Calculated properties

Q: What does r²SCAN give for Ca/Hf co-substituted wurtzite GaN with cation-site fractions of 25% Ca and 25% Hf (0 GPa, Ga₂₄Ca₁₂Hf₁₂N₄₈ quasirandom supercell, single configuration) (remark: not checked against measurements)?
A: The longitudinal sound speed along c at open circuit is 5.52 km/s.

Task: estimate the r²SCAN result for interfacial N at coincident Ru(0001)/3C-SiC(111) (Si-terminated) (one solute atom per 0.76 nm², with SiC strained 1.4% and 1.4% to fit a 4:3 surface-cell match at 30° rotation) (remark: not checked against measurements; an idealized interface, with no sites tried inside the SiC; includes a transfer of charge that parted faces wouldn't have).
Answer: free-surface segregation energy from an interstitial site in bulk Ru (negative if bound) (solute on the SiC fracture surface) -2.94 eV

Q: What does HSE06 on r2SCAN geometries give for an O atom (bonded to 4 Zn; 3.00 Å from the defect) (the lower in coupling of 2 such) at interstitial H (charge -1; as a hydroxyl; nearest metals Zn at 2.3 Å, Zn at 2.3 Å, In at 2.5 Å, Zn at 2.6 Å and Zn at 2.6 Å) in amorphous In-Zn oxide (In:Zn = 1:5) (remark: such values missed their lab check; a learned potential made the glass; it may ionize in a larger cell; metals trap two of the electrons, and in HSE06 such forms are almost never as stable as charge +1; includes a lasting rearrangement of the glass)?
A: The quadrupole coupling C_Q of ¹⁷O is -0.60 MHz.

Task: estimate the HSE result for interstitial H in amorphous In-Ga-Zn-O with an In:Ga:Zn atomic ratio of 10:1:1 (average over 12 sites with 2 In around the site) (remark: a learned potential made the glass; probably too shallow; leaves out levels buried in the valence band).
Answer: filled Kohn-Sham level of H relative to the conduction band minimum (charge -1) -1.60 eV

Task: estimate the optB88-vdW//r2SCAN+rVV10 result for the reaction Mo(CO)5* + H2 → Mo(CO)4(H2)* + CO on β-Si3N4(0001) with 6.0 OH and 6.0 NH per nm², carrying the product of Mo(CO)6 → Mo(CO)5* + CO (1.50 nm² of surface per supercell) (remark: not checked against measurements; the ligand could probably leave far faster unaided; the slab has a lower form).
Answer: activation barrier (from the adsorbed state) 1.24 eV and transition-state energy (relative to the separated reactants) 1.12 eV

Q: What does rev-vdW-DF2 give for the dissociation of adsorbed CH₃CH₂OH into adsorbed CH₃CH₂O and H on Ru(0001) at an EtCp precoverage of 1.9 nm⁻² (slab area 1.59 × 10⁻¹⁴ cm² per cell) (remark: this method missed its lab check on clean surfaces' barriers; it binds differently on the clean surface; the clean surface's cell may differ in width)?
A: The energy of the transition state less that on the clean surface, both relative to the gas is 0.06 eV.

Task: estimate the RPBE-D3//r2SCAN+rVV10 result for EtOH adsorbed on fluorinated bixbyite In2O3(111), with 3.4 bridging F per nm² (adsorbed as the whole molecule, 0.56 per square nanometre) (remark: not checked against measurements).
Answer: adsorption energy (negative if bound) -1.09 eV

Task: estimate the r2SCAN-D4//ωB97X-D3(BJ) result for the gas-phase dissociative electron attachment e⁻ + n-Si4H10 → SiH3SiH2SiH2⁻ + SiH3 (parent molecule: tetrasilane) (remark: not checked against measurements).
Answer: thermochemical threshold energy at 0 K 1.04 eV

Task: estimate the r2SCAN+rVV10//rev-vdW-DF2 result for CH₃CH(CH₃)O loss from AlH(CH₃CH(CH₃)O)* to give AlH* + CH₃CH(CH₃)O* on Al₃Ti(110) (Al-terminated) (remark: the same calculation in rev-vdW-DF2 missed its lab check; the saddle has no imaginary mode on a rigid slab).
Answer: activation barrier from the adsorbed reactant 0.59 eV

Q: What does DD-PBE0 on HSE06 geometries give for the vacancy–F complex (V_Si–Fᵢ) in 4H-SiC (4H polytype, charge 0, spin 3/2, on the hexagonal site of Si, about Cs symmetry, nucleus: Si with 4 C at 1.83 to 1.90 Å, 1.83 Å from the atom with the most spin, mean of 4 alike) (remark: a state with opposed spins is lower; not HSE06's ground state; the isotropic part lacks core polarization)?
A: The isotropic ²⁹Si hyperfine coupling a is 10.8 MHz and the axial ²⁹Si hyperfine coupling b (A∥ = a + 2b) is 0.13 MHz.

Task: estimate the r²SCAN result for 4H-SiC (P63mc) with N on 6.25% of the Si sites (3.0×10²¹ cm⁻³) (periodic array of neutral dopants, site beside 4 C (quasi-cubic), at the undoped r2SCAN lattice, site symmetry m, no spin-orbit coupling) (remark: not checked against measurements; another form is close in energy, and other methods may prefer it; the valence band edge is ill-defined).
Answer: calculated mean energy of the majority-spin impurity band in the gap (above the valence band edge) 0.76 eV, calculated bottom of the majority-spin impurity band in the gap (above the valence band edge) 0.47 eV, calculated top of the majority-spin impurity band in the gap (above the valence band edge) 1.04 eV, filling of the majority-spin impurity band in the gap 100 %, share on N of the majority-spin impurity band in the gap 32 % and share on N's neighbors of the majority-spin impurity band in the gap 36 %

Task: estimate the r²SCAN result for the asymmetric 43.1° grain boundary (3 -15 5)/(13 -9 3) (Σ37) in fluorite CoSi2 (remark: not checked against measurements).
Answer: grain boundary energy 1.24 J/m²

Task: estimate the r2SCAN+rVV10//rev-vdW-DF2 result for O loss from MoO₂Br₂* to give MoOBr₂* and O* on the Si-terminated (101̄1) facet of hexagonal-phase MoSi₂ (remark: this method puts whole depositions too far uphill).
Answer: reaction energy (each species adsorbed separately) -0.44 eV

Task: estimate the r²SCAN result for a substitutional Y impurity at the Hf site (YHf) in orthorhombic HfO₂ (Pca2₁) (M_tot = 2 μ_B at q = +1, M_tot = 1 μ_B at q = 0) (remark: the same atoms are lower as another defect; one charge would lose its carrier to a band; the host itself traps this carrier about as well; this method missed its lab check).
Answer: transition level above valence band (+1/0) -0.12 eV and transition level below conduction band (+1/0) 5.05 eV

Task: estimate the RPBE result for Ag at the Σ5 (210)/[001] symmetric tilt GB in body-centred cubic Mo (0.89 nm² per solute atom) (remark: only its sign in r2SCAN was checked against measurements).
Answer: Rice-Wang change in the work of separation per solute atom (negative if embrittling) (solute left where the cleavage finds it) -0.48 eV

Q: What does transition-state theory with Eckart tunneling on ωB97M-V//ωB97X-D3(BJ) give for the gas-phase oxidative addition of SiH₄ to RhCl(CO)₂ to form RhH(SiH₃)Cl(CO)₂ (remark: this method missed its lab check on rates; in ωB97M-V at 300 °C it's limited by collisions, so only an upper bound; a lower saddle may exist; overstated, as the saddle lies below the reactants; may be far slower at low pressure)?
A: The log10 of the rate constant in cm³ molecule⁻¹ s⁻¹ (100 °C, high-pressure limit) is -9.4, the log10 of the rate constant in cm³ molecule⁻¹ s⁻¹ (200 °C, high-pressure limit) is -9.3, the log10 of the rate constant in cm³ molecule⁻¹ s⁻¹ (300 °C, high-pressure limit) is -9.3 and the log10 of the rate constant in cm³ molecule⁻¹ s⁻¹ (400 °C, high-pressure limit) is -9.3.

Q: What does HSE06-D3(BJ)//r2SCAN+rVV10 give for the etch step (*O)3SiF + HCOOH(g) → (*O)2SiF(OCHO) + *OH (HCOOH breaking the Si-O back bond) on α-cristobalite SiO2(101) with 4.9 single silanols per nm² (1.63 nm² cell)?
A: The calculated gap of the thin slab with its surface states (before the step) is 7.75 eV, the highest occupied level of the slab (before the step, relative to vacuum) is -9.15 eV, the lowest unoccupied level of the slab (before the step, relative to vacuum) is -1.40 eV and the calculated gap of the thin slab with its surface states (with the products adsorbed) is 7.30 eV.

Q: What does r2SCAN + T-matrix and Boltzmann transport give for a substitutional Co impurity at the Al site (CoAl) in AlN (zero charge, 4 unpaired e⁻, directional avg.) (remark: this method missed its lab check; leaves out scattering by the defect's spin or reorientation)?
A: The threshold defect concentration (lowering the lattice thermal conductivity at 300 K by 10%) is 5.9e+18 cm⁻³ and the threshold defect concentration (lowering the lattice thermal conductivity at 300 K by 50%) is 1e+20 cm⁻³.

Task: estimate the r2SCAN with HSE06 band edges result for Mo on Y's site in cubic Y2O3 (Ia-3) (on the 8a site with 6 O neighbours at a mean 2.28 Å) (remark: such peaks were too low in GaN).
Answer: emission peak if radiative (electron capture at charge +2) 1.93 eV

Task: estimate the HISS result for O-site N in amorphous In-Zn mixed oxide ([In]:[Zn] = 1:1) (O site originally coordinated by three Zn at 1.97, 1.98 and 2.02 Å and one In at 2.21 Å) (remark: a learned potential made the glass; not checked against measurements, and a related check on crystals missed; a single hole may be bound too weakly; one site in one model).
Answer: transition level below conduction band (+1/0) 0.80 eV, transition level below conduction band (0/-1) 1.07 eV, transition level above valence band (+1/0) 1.96 eV and transition level above valence band (0/-1) 1.69 eV

Q: What does r2SCAN+rVV10 give for the etch step (*Ge)2(*SiCl)SiCl + Cl2(g) → (*Ge)2SiCl2 + *SiCl2 (Cl2 breaking the Si-Si dimer bond; Ge in place of two of the site's Si neighbours) on Si(100) 2×1 with both atoms of every dimer bearing one Cl (periodic surface cell, 1.18 nm² in area)?
A: The length of the new Si-Cl bond in the product (shorter of two) is 2.11 Å and the length of the new Si-Cl bond in the product (longer of two) is 2.12 Å.

Q: What does optB88-vdW//rev-vdW-DF2 give for CH₃CH(CH₂)CH₃(ads) on Al-terminated CuAl₂(001), θ phase (remark: the same calculation in rev-vdW-DF2 missed its lab check)?
A: The formation energy (against CH4(g) and H2(g)) is 1.87 eV.

Q: What does r2SCAN+rVV10 give for the polar Pca2₁ phase of HfO₂ with 6.25 cat.% Gd and compensating vacancies on 1.56% of O sites ((001) epitaxial film, -2% biaxial strain, alloy modeled by one Hf₃₀Gd₂O₆₃ SQS)?
A: The mean Born effective charge of Gd is 4.06 e, the mean Born effective charge of Hf is 5.18 e and the mean Born effective charge of O is -2.60 e.

Task: estimate the r²SCAN result for an O atom (bonded to 2 In and 2 Zn; 3.54 Å from the defect) at an O vacancy (charge 0; the missing O was bonded to 2 In and 2 Zn; nearest metals In at 1.8 Å, In at 2.2 Å, Zn at 2.4 Å, Zn at 3.0 Å and Zn at 3.4 Å) in amorphous 1:1:4 indium-gallium-zinc oxide (remark: such values missed their lab check; a learned potential made the glass; it may ionize in a larger cell).
Answer: quadrupole coupling C_Q of ¹⁷O 2.34 MHz and field-gradient asymmetry η 0.79

Q: What does r²SCAN give for an O atom (bonded to 2 In, 1 Ga and 1 Zn; 3.31 Å from the defect) at an O vacancy (charge 0; the missing O was bonded to 1 In and 2 Ga; nearest metals Ga at 1.7 Å, In at 2.0 Å, Ga at 2.1 Å, Ga at 3.0 Å and Zn at 3.3 Å) in InGaZnO₄ quenched into the amorphous state at 270 K ps⁻¹ (remark: such values missed their lab check; a learned potential made the glass)?
A: The quadrupole coupling C_Q of ¹⁷O is -2.54 MHz and the field-gradient asymmetry η is 0.57.

Task: estimate the LAK on r2SCAN geometries result for an O atom (bonded to 3 Ga; 3.35 Å from the defect) at interstitial H (charge -1; as a hydroxyl; nearest metals Zn at 2.3 Å, Ga at 2.4 Å, Zn at 2.9 Å, In at 2.9 Å and Ga at 3.0 Å) in amorphous 1:2:1 indium-gallium-zinc oxide (remark: such values missed their lab check; a learned potential made the glass; metals trap two of the electrons, and in HSE06 such forms are almost never as stable as charge +1; includes a lasting rearrangement of the glass).
Answer: quadrupole coupling C_Q of ¹⁷O 4.75 MHz

Q: What does r2SCAN+rVV10 give for the reaction O-H* + HfCp(NMe2)3 → O-Hf(C5H5)(NMe2)2* + HNMe2 (first ligand exchange) on hydroxylated monoclinic ZrO2(001), with 7.5 bridging OH per nm² (simulation box cross-sectional area: 1.07 nm2)?
A: The change in the cell's outward dipole (after the step, with any gaseous product gone, from the surface before the step) is 0.13 e Å.

Task: estimate the r2SCAN-D4//ωB97X-D3(BJ) result for the gas-phase dissociative ionization e⁻ + InMe3(OH2) → InMe3 + H2O⁺ + 2 e⁻ (remark: not checked against measurements).
Answer: thermochemical threshold energy at 0 K 12.78 eV

Task: estimate the r2SCAN + harmonic transition-state theory result for a regular O atom near the interface of amorphous Al2O3 on bixbyite In2O3(001) (0.0 Å into the amorphous Al2O3 from interface 2, total charge +1, reaction: O-H → H on another O, sought towards the channel's middle) (remark: one path at one site in one model; the products have a lower arrangement; only H's modes are counted; no tunnelling; not checked against measurements).
Answer: kinetic isotope effect on the reverse rate, hydrogen over deuterium (at 125 °C) 3.4 and kinetic isotope effect on the reverse rate, hydrogen over deuterium (at 400 °C) 2.2

Task: estimate the r2SCAN-D4//ωB97X-D3(BJ) result for the gas-phase ion-pair formation e⁻ + MoMe6 → MoMe5⁺ (rearranged) + CH3⁻ + e⁻ (remark: not checked against measurements).
Answer: thermochemical threshold energy at 0 K 7.48 eV

Task: estimate the GGA-PBEsol result for a pseudomorphic Re overlayer on Nb(100) (remark: the same calculation in r2SCAN+rVV10 missed its lab check on wetting).
Answer: energy per atom to add monolayer 1 from the unstrained bulk metal (negative if it wets) 0.49 eV, energy per atom to add monolayer 2 from the unstrained bulk metal 0.33 eV, energy per atom to add monolayer 3 from the unstrained bulk metal 0.19 eV, change in surface energy from the first monolayer, against the bulk metal 0.73 J/m², binding energy per atom of the first monolayer against free atoms (positive if bound) 8.30 eV and energy per atom to bury the first monolayer under the substrate's top layer -0.80 eV

Task: estimate the CCSD(T)//ωB97X-D3(BJ) result for gaseous In(O)Me (name: methyloxoindium) (remark: not checked against measurements; spin-contaminated).
Answer: anion vertical detachment energy 1.73 eV